Calculated properties

## TiMoN2 (space group P-3m1, No. 164)
DFT-PBE results
DOS within ~0.2 eV of EF: 0.296 states/eV per atom
Fermi-surface average of vF: 3.600 10⁵ m/s